Simulation summary

According to harmonic transition-state theory on RPBE//rev-vdW-DF2, the reaction cyclo[C(CH(CH3)2)CHCHC(CH3)(O)CHCH]* → cymene* + O* on Ru(10-11) (cymene: p-cymene) has a log10(k_f/s⁻¹) at 200 °C of 9.0, a log10(k_f/s⁻¹) at 300 °C of 9.7, a log10(k_f/s⁻¹) at 400 °C of 10.2 and a lg(k_rev/s⁻¹) at 300 °C, site-normalised, unit coverages of -1.1.
According to harmonic transition-state theory on optB88-vdW//rev-vdW-DF2, the reaction Ir(acac)(CO)2* → Ir(CO)2* + acac* on Ir(111) precovered with 7.4 Si per nm² (1.61 nm² cell, acac: acetylacetonate) (remark: the same calculation in rev-vdW-DF2 missed its lab check on clean surfaces' barriers; may be too fast, as any rise to the separated fragments isn't counted) has a log10(k_f/s⁻¹) at 200 °C of 10.1, a log10(k_f/s⁻¹) at 300 °C of 11.0, a log10(k_f/s⁻¹) at 400 °C of 11.6 and a log10 of the probability of reaction per surface impingement from the gas at 300 °C of 0.0.
At the harmonic transition-state theory on rev-vdW-DF2 level, NH3* + Cl* → NH2* + HCl* on Mo(111) (remark: this method missed its lab check on barriers; freeing the products takes more than this barrier; a reactant or product has no intact minimum) shows a log10 of the forward rate constant in s⁻¹ at 200 °C, per site at unit coverages of -5.0, a log10 of the forward rate constant in s⁻¹ at 300 °C, per site at unit coverages of -1.9 and a log10 of the forward rate constant in s⁻¹ at 400 °C, per site at unit coverages of 0.2.
At the harmonic transition-state theory on r2SCAN+rVV10//rev-vdW-DF2 level, the reaction MoCp2(NH)* + H* → MoCp(NH)* + CpH* on Mo/N-terminated β-Mo2N(001) (remark: the same calculation in rev-vdW-DF2 missed its lab check on barriers; the program warned about an electronic state; a lower path, on which other bonds change too, may exist) shows a log10 of the forward rate constant in s⁻¹ at 200 °C, per site at unit coverages of -2.2, a log10 of the forward rate constant in s⁻¹ at 300 °C, per site at unit coverages of 0.6 and a log10 of the forward rate constant in s⁻¹ at 400 °C, per site at unit coverages of 2.6.
At the harmonic transition-state theory on RPBE//rev-vdW-DF2 level, bond scission in COOH* giving CO* and OH* on C49-TiSi2(021) terminated by Si atoms (lattice constants a < c < b) shows a log10(k_f/s⁻¹) at 200 °C of 5.7, a log10(k_f/s⁻¹) at 300 °C of 7.2, a log10(k_f/s⁻¹) at 400 °C of 8.2 and a lg(k_rev/s⁻¹) at 300 °C, site-normalised, unit coverages of -0.5.
At the harmonic transition-state theory on RPBE//rev-vdW-DF2 level, CH3N(C)CH2CN(CH)CH3(ads) → CH3N(C)CH2CNCH3(ads) + CH(ads) on Ni(111) shows a log10(k_f/s⁻¹) at 200 °C of 7.8, a log10(k_f/s⁻¹) at 300 °C of 8.6, a log10(k_f/s⁻¹) at 400 °C of 9.2 and a lg(k_rev/s⁻¹) at 300 °C, site-normalised, unit coverages of 0.3.
According to harmonic transition-state theory on optB88-vdW//rev-vdW-DF2, the surface reaction SiCH2CHCH2_ads → CH2CHCH2_ads + Si_ads on CoSi(100) terminated by both Co and Si atoms (remark: the same calculation in rev-vdW-DF2 missed its lab check on barriers) has a log10(k_f/s⁻¹) at 200 °C of 3.4, a log10(k_f/s⁻¹) at 300 °C of 5.0, a log10(k_f/s⁻¹) at 400 °C of 6.1 and a lg(k_rev/s⁻¹) at 300 °C, site-normalised, unit coverages of 4.8.
At the harmonic transition-state theory on r2SCAN+rVV10//rev-vdW-DF2 level, the reaction Rh(cyclo[CCHCHCHCH])* → Rh* + cyclo[CCHCHCHCH]* on Rh(111) (remark: the same calculation in rev-vdW-DF2 missed its lab check on barriers; the slab's lower magnetic state isn't used) shows a log10(k_f/s⁻¹) at 200 °C of 2.2, a log10(k_f/s⁻¹) at 300 °C of 4.0, a log10(k_f/s⁻¹) at 400 °C of 5.3 and a lg(k_rev/s⁻¹) at 300 °C, site-normalised, unit coverages of 11.4.
According to harmonic transition-state theory on optB88-vdW//rev-vdW-DF2, the reaction Ni(CH2CHCH2)(Cp)* → Ni(cyclo[CCHCHCHCH])(CH2CHCH2)* + H* on Al/Ni-terminated NiAl(110) precovered with 12.8 Al per nm² (simulation cell of 0.94 nm² in the surface plane) (remark: the same calculation in rev-vdW-DF2 missed its lab check on clean surfaces' barriers) has a log10(k_f/s⁻¹) at 200 °C of 2.4, a log10(k_f/s⁻¹) at 300 °C of 4.3, a log10(k_f/s⁻¹) at 400 °C of 5.5 and a log10 of the probability of reaction per surface impingement from the gas at 300 °C of -5.9.
At the harmonic transition-state theory on optB88-vdW//rev-vdW-DF2 level, the elementary step C2H5* + * → CH3CH* + H* on W(110) (remark: the same calculation in rev-vdW-DF2 missed its lab check on barriers) shows a log10(k_f/s⁻¹) at 200 °C of 9.2, a log10(k_f/s⁻¹) at 300 °C of 9.9, a log10(k_f/s⁻¹) at 400 °C of 10.4 and a lg(k_rev/s⁻¹) at 300 °C, site-normalised, unit coverages of 5.1.
At the harmonic transition-state theory on RPBE//rev-vdW-DF2 level, CH2OH* → CH2* + OH* on Si-terminated NbSi2(10-12) shows a log10(k_f/s⁻¹) at 200 °C of 6.6, a log10(k_f/s⁻¹) at 300 °C of 7.8, a log10(k_f/s⁻¹) at 400 °C of 8.6 and a lg(k_rev/s⁻¹) at 300 °C, site-normalised, unit coverages of -4.9.
According to harmonic transition-state theory on RPBE//rev-vdW-DF2, Al(N(CH3)2)2F* → Al(N(CH3)2)F* + N(CH3)2* on the Al-terminated RuAl(100) surface has a log10(k_f/s⁻¹) at 200 °C of 1.6, a log10(k_f/s⁻¹) at 300 °C of 3.7, a log10(k_f/s⁻¹) at 400 °C of 5.2, a lg(k_rev/s⁻¹) at 300 °C, site-normalised, unit coverages of 11.1 and a log10 of the probability of reaction per surface impingement from the gas at 300 °C of -0.4.
According to harmonic transition-state theory on rev-vdW-DF2, the reaction SiF2I2* → SiF2I* + I* on Si-terminated tetragonal WSi2(112) (remark: this method missed its lab check on barriers) has a log10(k_f/s⁻¹) at 200 °C of 10.6, a log10(k_f/s⁻¹) at 300 °C of 11.0, a log10(k_f/s⁻¹) at 400 °C of 11.2, a lg(k_rev/s⁻¹) at 300 °C, site-normalised, unit coverages of -2.3 and a log10 of the probability of reaction per surface impingement from the gas at 300 °C of -1.6.
At the harmonic transition-state theory on rev-vdW-DF2 level, the reaction Ti(N(CH3)2)* + H* → Ti* + HN(CH3)2* on Al-terminated Al3Ti(110) (remark: this method missed its lab check on barriers; the program warned about an electronic state; a lower minimum lies just before the saddle) shows a log10 of the forward rate constant in s⁻¹ at 200 °C, per site at unit coverages of -2.4, a log10 of the forward rate constant in s⁻¹ at 300 °C, per site at unit coverages of 0.3 and a log10 of the forward rate constant in s⁻¹ at 400 °C, per site at unit coverages of 2.2.
According to harmonic transition-state theory on RPBE//rev-vdW-DF2, the reaction Al(N(CH3)2)(Cp)* → Al(N(CH3)2)* + (Cp)* on Al-terminated Al3Ta(110) has a log10(k_f/s⁻¹) at 200 °C of -1.0, a log10(k_f/s⁻¹) at 300 °C of 1.4, a log10(k_f/s⁻¹) at 400 °C of 3.0 and a lg(k_rev/s⁻¹) at 300 °C, site-normalised, unit coverages of 5.5.
According to harmonic transition-state theory on r2SCAN+rVV10//rev-vdW-DF2, the reaction Ti(CH3CH(CH3)OH)N* → TiN* + CH3CH(CH3)OH* on N/Ti-terminated TiN(100) (remark: the same calculation in rev-vdW-DF2 missed its lab check on barriers) has a log10(k_f/s⁻¹) at 200 °C of 7.2, a log10(k_f/s⁻¹) at 300 °C of 8.1, a log10(k_f/s⁻¹) at 400 °C of 8.7 and a lg(k_rev/s⁻¹) at 300 °C, site-normalised, unit coverages of 12.1.